Zn3TeN4 (I-42m) by PET-OMat-S (machine-learned potential) -> elastic stiffness coefficient c$_{44}$ 98.69 GPa, Poisson's ratio (Voigt–Reuss–Hill average) 0.275, polycrystalline longitudinal sound velocity 6.030 km/s, polycrystalline transverse sound velocity 3.362 km/s, Debye characteristic temperature from elastic data 474.2 K